First-principles data

When the Mg_Si–F_i center in α-quartz silicon(IV) oxide (P3221) (q = -2, S = 1/2, approximately C1 symmetry) is calculated with HSE06, the spin population summed over all F atoms is 0.10 electrons, the spin population summed over all Mg atoms is 0.00 electrons, the spin population summed over all O atoms is 0.91 electrons and the spin population summed over all Si atoms is -0.02 electrons.